Q: What does r2SCAN+rVV10 give for a rearranged form of fluorinated α-Al2O3(1-102), with terminal F and bridging F, after replacing 4.9 O per nm² by 2 F each (1.22 nm² cell) (remark: a rebuilt layer, which a real surface needn't reach; from a provisional projection)?
A: The mean ICOHP of the intact back bonds to F before the modification (lifted surface Al bonded to 3 F of the added atoms) is -5.14 eV and the mean ICOHP of the intact back bonds to F after the modification (lifted surface Al bonded to 3 F of the added atoms) is -4.31 eV.

Q: What does DD-PBE0 on HSE06 geometries give for the N interstitial complexed with a Ti-for-Hf substitution (Nᵢ–Ti_Hf) in monoclinic HfO₂ in P2₁/c, #14 (charge +2, spin 1/2, about C1 symmetry, nucleus: Ti with 7 O at 1.88 to 2.22 Å and 1 N at 2.59 Å, part of the defect, 2.59 Å from the atom with the most spin) (remark: not checked against measurements)?
A: The ⁴⁷Ti QCC is -34.9 MHz.

Task: estimate the DFT-r2SCAN result for InGaZnO4 (R3m) with Ce on 6.25% of the Ga sites (7.7×10²⁰ cm⁻³) (crystal with Ga and Zn in separate layers, periodic array of neutral dopants, at the undoped r2SCAN lattice, no spin-orbit coupling) (remark: not checked against measurements; its carriers are neither clearly free nor bound).
Answer: computed ΔEg on doping (host-like band edges) 0.066 eV

Q: What does DFT-r2SCAN give for an additional tungsten atom in the amorphous Ta₃N₅ matrix (charge +6, mean over cells' lowest sites) (remark: a learned potential made the glass)?
A: The QTAIM charge of W is 2.62 e and the net spin moment is 0.0 μB.

Task: estimate the HSE06 ΔSCF result for an added S atom (bonded to 3 O at 1.50 to 1.60 Å; 0.3 Å into the amorphous InGa3Zn2O8 from the interface) at an O vacancy with added S (charge +6; 0.3 Å into the amorphous InGa3Zn2O8 from the interface) in a stack of a-Al₂O₃/a-InGa₃Zn₂O₈ stack (remark: atoms' shifts narrowly missed their lab check; one small model of the interface; includes a wider rearrangement of the stack; an unsure alignment; atoms move off their sites; the passivant doesn't stay bonded at the defect).
Answer: S 2p3/2 BE vs. amorphous InGa₃Zn₂O₈ VBM (calibrated to one measured line) 165.74 eV

Q: What does PBEsol ΔSCF on r2SCAN+rVV10 geometries give for a C atom (in C5H9O2; bonded to 3 H and C; one of 2 alike) of reacted acetylacetone (enol) (turned into C5H9O2 (with H from the slab, on Si)) on Si₀.₅Ge₀.₅(100)(2×1) surface with one hydrogen atom bonded to each end of every dimer (coverage 0.82 per nm²) (remark: not checked against measurements; one random arrangement of the alloy; other products may be lower)?
A: The C 1s chemical shift relative to C bonded to 3 H and C in gas-phase Hacac, mean of 2 such atoms is -1.82 eV.

Q: What does HSE06 on r2SCAN geometries give for an In atom (bonded to 5 O; 3.79 Å from the defect) at an O vacancy with one H 2.1 Å away (charge -1; as H on metal; the missing O was bonded to 3 In and 1 Zn; the metals nearest to the vacant site are In at 1.6 Å, In at 1.8 Å, Zn at 2.4 Å, In at 2.8 Å and In at 3.5 Å) in amorphous In-Ga-Zn-O (In:Ga:Zn = 10:1:1) (remark: such values missed their lab check, which had only other elements; a learned potential made the glass; it may ionize in a larger cell; metals trap two of the electrons, and in HSE06 such forms are almost never as stable as charge +1)?
A: The ¹¹⁵In NMR quadrupolar coupling parameter C_Q is -377 MHz.

Task: estimate the rev-vdW-DF2//r2SCAN+rVV10 result for the reaction Hf(OiPr)4* → Hf vacancy + Hf(OiPr)4(g) at a top Hf atom (originally bonded to 6 F; already out on the surface, 6.3 Å from its lattice site) on m-HfO₂(1̄11) fluorinated to 18.3 F per nm² (in a rebuilt form of the surface, 1.31 nm² cell) (remark: not checked against measurements; includes a rearrangement of the surface; the surface has many rebuilt forms, and lower ones may exist; the surface is metastable, as it has a lower form).
Answer: energy cost of releasing the etch product from the surface into the gas phase 3.35 eV

Task: estimate the r2SCAN+rVV10 result for a shorted capacitor of wurtzite Ga0.67Sc0.33N (0001) between Ru-ended RuAl(001) electrodes (8 cation planes thick, ordered alloy with zigzag chains of the rarer cation, CsCl-type RuAl strained to fit the film, single domain, at the interface that the polarization points toward) (remark: not checked against measurements; an interface reacted).
Answer: interfacial Sc–Al contact density (Sc in the film, Al in the electrode) 1.2 per nm², d_min(Sc_film–Al_electrode) 3.38 Å and mean contact distance d(Sc_film–Al_electrode) 3.38 Å

Task: estimate the PBE0-D3(BJ)/SMD//B3LYP-D4 result for aqueous Ge-Si scission with the HF/H₃O⁺ pair as the etchant (Ge(OH)₃-SiH₃ cluster for SiGe) (3 further explicit waters, etchant at 1 mol/L, its parts already together, associative path) (remark: this method missed its lab check).
Answer: complexation free energy at 25 °C (reactant complex minus separated reactants) 7.5 kJ mol⁻¹, Gibbs energy change at 25 °C on going from the separated reactants to transition state 1 (Ge-F formation accompanied by 2 H transfers) 37.1 kJ mol⁻¹, G_rel of the intermediate (adduct, 25 °C, separated reactants as reference) 15.1 kJ mol⁻¹, ΔG_TS2 (Ge-Si breaking + 3 H transfers, T = 25 °C, relative to the free reactants) 188.3 kJ mol⁻¹ and Gibbs free energy of the product complex relative to the separated reactants at 25 °C 12.1 kJ mol⁻¹

Task: estimate the r2SCAN-D4//ωB97X-D3(BJ) result for the gas-phase dissociative ionization e⁻ + Zr(SMe)4 → Zr(SMe)3 + SMe⁺ (rearranged) + 2 e⁻ (remark: not checked against measurements).
Answer: minimum energy thermochemically required for the reaction at 0 K 11.55 eV

Q: What does r2SCAN+rVV10 give for a surface Ti atom (bonded to 8 Si, and to N of the adsorbate; 0.2 Å above the adsorbate-free surface's top heavy atom) beside intact adsorbed Zr(NMe2)4 on clean C54-TiSi₂(001) slab (coverage 0.64 per nm²) (remark: the thin slab distorts; the surface is metastable, as it has a lower form; a bond of the surface opens)?
A: The smallest bond length d(Ti–Si) is 2.62 Å, the largest bonded Ti–Si distance is 2.87 Å and the bond length between surface Ti and adsorbate N is 2.22 Å.

Task: estimate the HSE06 on r2SCAN geometries result for a Zn atom (bonded to 4 O; 3.31 Å from the defect) at an O vacancy with one H 4.8 Å away (charge -1; as H on metal; the missing O was bonded to 1 In and 2 Zn; the metals nearest to the vacant site are In at 1.4 Å, Zn at 2.0 Å, Zn at 2.5 Å, Zn at 3.1 Å and Zn at 3.3 Å) in amorphous In-Ga-Zn oxide (In:Ga:Zn = 1:1:2) (remark: such values missed their lab check; a learned potential made the glass; metals trap two of the electrons, and in HSE06 such forms are almost never as stable as charge +1).
Answer: ⁶⁷Zn quadrupole coupling constant (C_Q) 33.0 MHz

Q: What does rev-vdW-DF2 give for the reaction Mo(PhEt)2* → Mo(PhEt)* + PhEt* on Mo(110) precovered with 4.6 NH per nm² (1.75 nm² cell, PhEt: ethylbenzene) (remark: this method missed its lab check on clean surfaces' barriers; the path may rise further; any barrier to entering the layer is left out; only an estimate, as no saddle converged)?
A: The transition-state level on the energy profile, with the gas-phase reactant as zero is -0.21 eV.

Q: What does DFT-HSE06 give for a Mn-for-Mg substitution (Mn_Mg) in MgO (net spin 3 μB at charge +2 and 4 μB at charge +1) (remark: such values missed their lab check)?
A: The reorganisation energy λ for q = +2, starting at the q = +1 equilibrium geometry is 1.49 eV, the S (q = +2, from the q = +1 geometry) is 22, the effective vibrational energy ħΩ of the charge +2 state along the +2/+1 configuration coordinate is 63 meV, the reorganisation energy λ for q = +1, starting at the q = +2 equilibrium geometry is 1.69 eV, the S (q = +1, from the q = +2 geometry) is 25 and the effective vibrational energy ħΩ of the charge +1 state along the +2/+1 configuration coordinate is 62 meV.

Task: estimate the PBEsol ΔSCF on r2SCAN+rVV10 geometries result for a surface O atom (bonded to Ga, and to Si of the adsorbate; 0.4 Å below the adsorbate-free surface's top heavy atom; one of 2 alike) beside the adsorbed product of the step O-H* + O-SiCl3* → (O)2SiCl2* + HCl (earlier: SiCl4 binds at O-H and loses Cl as HCl) on InGaZnO₄ (amorphous, 6.9 surface OH per nm²) (coverage 0.86 per nm²) (remark: its lab check passed, but had no case like this; one small patch, and a learned potential made the glass; the surface is metastable, as it has a lower form; the product may have lower forms).
Answer: O 1s BE (vs. E_vac of the adsorbate-free surface, one-point calibration to experiment) 536.04 eV and binding energy offset of the oxygen 1s photoemission peak from the substrate's own peak 1.39 eV

Q: What does PBEsol on HSE06 geometries give for an Al-for-Ge substitution complexed with an Al-for-Ge substitution (Al_Ge–Al_Ge) in rutile GeO₂ (charge -1, spin 1/2, about Cs symmetry, nucleus: Ge with 6 O at 1.84 to 1.97 Å, 1.97 Å from the atom with the most spin) (remark: the isotropic part lacks core polarization)?
A: The ⁷³Ge isotropic HF parameter a is 7.86 MHz and the anisotropic ⁷³Ge hyperfine coupling constant b (A∥ = a + 2b) is 0.18 MHz.

Task: estimate the B3LYP-D4/C-PCM result for the third intermediate in the aqueous cleavage of the Si-N bond of Si(CH3)2(NH2)-NHSiH3 (a cluster model of SiCN) by H2F3⁻ (3 further explicit waters, etchant at 1 mol/L, associative path; at this point: adduct).
Answer: Si–N_LG distance (LG: leaving group) 2.140 Å

Task: estimate the PBEsol on HSE06 geometries result for a Pd-for-Ga substitution (Pd_Ga) in GaP (charge 0, spin 3/2, about Td symmetry, nucleus: Ga with 4 P at 2.36 Å, 6.67 Å from the atom with the most spin, mean of 12 alike) (remark: the ground state is unsure).
Answer: net unpaired spin inside the atomic Voronoi polyhedron 0.000 electrons

Task: estimate the HSE06 on r2SCAN geometries result for a Zn atom (bonded to 4 O; 3.40 Å from the defect) at an O vacancy holding one H (charge +1; as H on metal; the missing O was bonded to 2 In and 1 Ga; nearest metals In at 2.0 Å, Ga at 2.0 Å, In at 2.1 Å, Ga at 3.2 Å and Zn at 3.6 Å) in amorphous In-Ga-Zn-O (In:Ga:Zn = 2:1:2) (remark: such values missed their lab check; a learned potential made the glass; includes a lasting rearrangement of the glass).
Answer: ⁶⁷Zn quadrupole coupling constant (C_Q) -21.0 MHz

Task: estimate the r2SCAN with half a core hole result for an O atom (neighbours Ga at 1.86 Å (which has 4 O), Ga at 1.92 Å (5 O), In at 2.09 Å (5 O)) in amorphous In-Ga-Zn oxide (In:Ga:Zn = 1:4:1) (defect-free, quenched sample 2, 1 eV broadening, energy scale calibrated to ZnO's measured peak) (remark: not checked against measurements; a learned potential made the glass).
Answer: O K-edge XAS peak cross-section (1st of 2 peaks) 1.18 Mb and cross section at the 2nd of 2 maxima in the O K-edge NEXAFS 1.14 Mb

Q: What does CCSD(T) with measured sublimation enthalpies give for the reaction 1/3 [CuCl]3(g) + 1/2 chd(g) → Cu(s) + 1/2 C6H6(g) + HCl(g) (chd: 1,3-cyclohexadiene)?
A: The ΔH(298 K) of reaction is -0.01 eV.

Q: What does r2SCAN+rVV10 give for the reaction O-InMe2* + H → O-InMe* + CH4 (ligand's removal by a hydrogen atom; following O-H* + InMe3 → O-InMe2* + CH4; the grafted In is bonded to one O and one OH of the surface) on α-cristobalite SiO₂(101) surface with 4.9 single silanol groups/nm² (1.63 nm² cell) (remark: not checked against measurements; a lower path may exist)?
A: The ΔETS (vs. separated reactants) is -0.32 eV, the Ea,rev (from adsorbed products) is 1.73 eV and the overall energy barrier including desorption (largest rise from any state to a subsequent one) is 0.17 eV.

Q: What does RPBE ΔSCF on r2SCAN+rVV10 geometries give for a Pt atom (bonded to 4 C, and to 2 Ru and Al of the surface) of intact adsorbed Pt(MeCp)Me3 on pristine RuAl (110) facet (coverage 1.00 per nm²) (remark: its lab check passed, but had no case like this; partly dissociated, with a bond stretched by over 18%; its calibration, in a metal, may not carry over; at best metastable, as a reacted form is lower; less sure for a transition metal in a compound)?
A: The BE(Pt 4f7/2) relative to the Fermi edge with single-line experimental calibration is 72.26 eV.

Task: estimate the DFT-r2SCAN result for an additional iron atom in the amorphous Si₃N₄ matrix (charge 0, mean over cells) (remark: a learned potential made the glass; charge or spin leaves the guest in some cells).
Answer: Bader charge of Fe at the transition state of migration 0.61 e, net spin moment at the migration saddle point 3 μB, shortest interatomic distance to Fe at the migration transition state 1.96 Å and deformation energy of the glass at the diffusion transition state 3.53 eV

Task: estimate the PBEsol on HSE06 geometries result for an Y-for-Zr substitution complexed with a N-for-O substitution (Y_Zr–N_O) in monoclinic ZrO₂ (charge +1, spin 1/2, on the O site with 3 Zr at a mean 2.09 Å, about C1 symmetry, nucleus: Zr with 7 O at 2.04 to 2.30 Å, 3.14 Å from the atom with the most spin) (remark: the isotropic part lacks core polarization).
Answer: ⁹¹Zr dipolar hyperfine term T (A∥ = a_iso + 2T) -3.43 MHz

Q: What does DFT-r2SCAN give for an O atom (bonded to 2 In and 2 Ga; 2.76 Å from the defect) at an O vacancy holding two H (charge 0; as two H on metals; the missing O was bonded to 2 In and 2 Ga; nearest metals Ga at 1.6 Å, Ga at 1.9 Å, In at 2.9 Å, In at 3.4 Å and In at 3.5 Å) in amorphous In-Ga-Zn oxide (In:Ga:Zn = 3:2:1) (remark: not checked against measurements; a learned potential made the glass; includes a lasting rearrangement of the glass; with the core hole its sign may differ)?
A: The initial-state O 1s core-level shift (CLS) from the mean O binding energy in the defect-free film is 0.57 eV and the initial-state ΔBE(O 1s) vs. the same atom without the defect is 0.22 eV.

Q: What does rev-vdW-DF2 give for CH₃O(ads) on Rh(211) (1.7 CH3C5H4/nm² preadsorbed) (1.78 nm² cell) (remark: the layer has a lower arrangement that the search missed)?
A: The q_ads (Bader) is -0.45 e, the ΔΦ (after minus before adsorption) is -0.07 eV and the ω_max of the adsorbate (harmonic) is 2960 1/cm.

Task: estimate the rev-vdW-DF2 result for an ordered monolayer of the sulfonic acid C12H26O3S (R-SO3H → RSO3* + ½ H2, R = dodecyl) on clean tantalum (110) surface (5.21 molecules per nm², 2 per cell) (remark: this kind of calculation missed its lab check; such tilts were far too large).
Answer: average angle between the molecular tails and the surface normal 25.5 °

Task: estimate the DFT-r2SCAN result for interstitial H near the interface of Al2O3 on In0.5Ga0.5As(110) (0.3 Å into the amorphous Al2O3 from interface 2, the lower (110) face of In0.5Ga0.5As against Al2O3, bonded to 1 As at charge +1, bonded to 1 Al + 1 Ga at charge -1, Fermi level at the VBM of In0.5Ga0.5As, against H2 molecules) (remark: one site in one model; includes a wider rearrangement of the stack; not checked against measurements).
Answer: defect formation energy in charge state -1 0.64 eV

Q: What does DFT-HSE06 give for a vacancy on the O sublattice complexed with a Zr-for-La substitution (V_O–Zr_La) in hexagonal La₂O₃ in P3̄m1, #164 (charge +2, spin 1/2, on the O site with 4 La at a mean 2.39 Å, about C3v symmetry, nucleus: La with 7 O at 2.37 to 2.72 Å, 3.92 Å from the atom with the most spin, mean of 3 alike) (remark: hardly checked against measurements for such a metal; the orbital term is left out, and may be large; the isotropic part lacks core polarization)?
A: The lanthanum-139 principal hyperfine constant closest to zero is 17.2 MHz, the ¹³⁹La A-tensor principal component (intermediate in magnitude) is 17.4 MHz and the largest-magnitude principal value of the ¹³⁹La hyperfine tensor is 18.3 MHz.

Task: estimate the r2SCAN+rVV10 result for polar orthorhombic (Pca21) Hf0.5Zr0.5O2 with Al on 6.25% of the cation sites and Ta on 6.25% of the cation sites ((001) film at -2% biaxial strain, one quasi-random Hf14Zr14Al2Ta2O64 cell, uniform polarization reversal through the tetragonal structure) (remark: not checked against measurements; the tetragonal structure is distorted).
Answer: barrier height for polarization switching 66.1 meV per formula unit, end-point energy difference of the switching path (final minus initial) at fixed dopant arrangement 3.3 meV per formula unit and spontaneous polarisation along c, taken as half the switched charge 56.8 μC/cm2